Computed values

## LaY4Te6 [Cmcm, orthorhombic]
r2SCAN+rVV10 results
compression modulus: 54 GPa

## FeMoO3 [C2/m, monoclinic]
r2SCAN+U results
compression modulus: 159 GPa

## Ti3Nb2CN4 [R-3m]
r2SCAN results
heat of formation: -1.51 eV per atom

## Cu2HgSiTe4 [I-4], temperature: 600, bands: hse06, carriers: electrons, doping: 19
r2SCAN's bands fitted to HSE06's (with spin-orbit coupling) results
E_CBM − E_VBM of the bands used (HSE06+SOC): 0.82 eV